Simulation summary

HISS run on SbRh3 in Pm-3m, No. 221, biaxially strained by -2.4% in the (001) plane finished: density of states within about 0.2 eV of the Fermi level = 0.215 states/eV per atom, mean Fermi velocity = 5.128 10⁵ m/s, energy relative to the unstrained cell = 24.19 meV/atom, mean in-plane stress, positive in tension = -11.47 GPa
DFT (PBEsol) run on BaAu2Si in Pmmn finished: density of states within about 0.2 eV of the Fermi level = 0.504 states/eV per atom, shear modulus (Hill average) = 11.26 GPa, Young's modulus (Hill average) = 31.45 GPa, Poisson's ratio (Hill average) = 0.397, longitudinal speed of sound in a polycrystal = 2.623 km/s, transverse speed of sound in a polycrystal = 1.085 km/s